short-circuited metal-ferroelectric-metal capacitor of P4mm BaTiO3(001) with SrO-terminated SrRuO3(001) as the metal, 21 cation planes thick, ending in TiO2, cubic perovskite SrRuO3 strained to fit the film, abrupt single-domain model, planes counted from the interface that the polarization points away from; r2SCAN+rVV10 (remark: not checked against measurements); out-of-plane polar cation-anion offset in cation plane 19: 0.10 Å; out-of-plane polar cation-anion offset in cation plane 20: 0.09 Å; out-of-plane polar cation-anion offset in cation plane 21: 0.06 Å
short-circuited metal-ferroelectric-metal capacitor of P4mm PbTiO3(001) with SrO-terminated SrRuO3(001) as the metal, 21 cation planes thick, ending in TiO2, cubic perovskite SrRuO3 strained to fit the film, abrupt single-domain model, planes counted from the interface that the polarization points away from; r2SCAN+rVV10 (remark: not checked against measurements); out-of-plane polar cation-anion offset in cation plane 19: 0.19 Å; out-of-plane polar cation-anion offset in cation plane 20: 0.23 Å; out-of-plane polar cation-anion offset in cation plane 21: 0.15 Å